Calculated properties

fcc Au, -1.6% strain applied along the [001] axis by PET-OMat-S (machine-learned potential) => strain energy per atom -0.067 meV atom⁻¹, uniaxial stress (tension positive) 0.052 GPa
rock-salt YAs, -2.25% axial strain along [001] at fixed cross-section by CHGNet 0.3.0 (machine-learned potential) => softest optical mode frequency at q = 0 (negative if unstable) 122.4 cm⁻¹
GeSiO$_{4}$ in Cc, monoclinic, +2% equibiaxial strain in (100) by DFT-PBEsol (remark: doubtful) => orientationally averaged effective hole mass (harmonic average) 5.609 mₑ
Cd$_{3}$BN$_{3}$ in P4/mmm, tetragonal, +1% strain applied along the [100] axis by SevenNet-l3i5 (machine-learned potential) => strain energy per atom 0.469 meV atom⁻¹, uniaxial stress (tension positive) 1.078 GPa
ZnWO$_{4}$, two-dimensional crystal, under an in-plane biaxial strain of +1% by DFT-PBEsol => electron affinity χ 4.2 eV
Al$_{4}$SbP$_{3}$ in P$\bar{4}$3m, cubic, +1% strain applied along the [001] axis by HSE06@PBE => calculated VBM–CBM gap 1.2 eV
In$_{4}$Ga$_{4}$SSe$_{7}$ in Pm, monoclinic, +1.2% strain applied along the [010] axis by HSE06@PBE => calculated VBM–CBM gap 1.1 eV
ZnCdHfGeO$_{6}$ in R3, rhombohedral, +0.75% equibiaxial strain in (0001) by DFT-HSE06 => calculated min. direct gap 3.955 eV
PtNi$_{4}$ in R$\bar{3}$m, rhombohedral, +1% equibiaxial strain in (0001) by EAM (force field) => strain energy per atom 2.326 meV atom⁻¹, average in-plane stress (tensile positive) 3.116 GPa
NbSSe in P$\bar{3}$m1, trigonal, P$\bar{3}$m1 ordering, 15% unlike pairs by PBE+D3(BJ) => E$_{f}$ -1.0 eV atom⁻¹
GeSi4C5 in Imm2, on the lattice of SnSi4C5 by DFT-PBEsol (remark: doubtful) => effective mass of electrons 0.30 mₑ
FePt$_{3}$ in P4/mmm, tetragonal, under an applied pressure of 1.5 GPa by DFT-PBEsol => DOS within ~0.4 eV of E$_{F}$ 0.896 states/eV per atom, maximum site-projected spin moment 3.299 μB [experiment: FePt3 (Cu3Au type, Pm-3m) at ambient pressure: ordered moment 3.3 μB (for Fe, 0 K, saturation moment)]
WMo$_{3}$N$_{4}$ in P$\bar{3}$m1, trigonal, -1% equibiaxial strain in (0001) by PET-OMAD-S (machine-learned potential) => strain energy per atom 3.733 meV atom⁻¹, average in-plane stress (tensile positive) -6.165 GPa
Au$_{3}$AsS$_{3}$ in R3m, rhombohedral by rSCAN => calculated VBM–CBM gap 0.7 eV
wurtzite BeO in P6$_{3}$mc, hexagonal, +1.6% equibiaxial strain in (10$\bar{1}$0) by DFT-HSE06 => calculated VBM–CBM gap 9.2 eV [experiment: unstrained BeO (bromellite, P63mc): band gap 10.2 eV]
MgZnAl$_{4}$O$_{8}$ in F$\bar{4}$3m, cubic by CHGNet 0.3.0 (machine-learned potential) => average volume per atom 10 Å^3/atom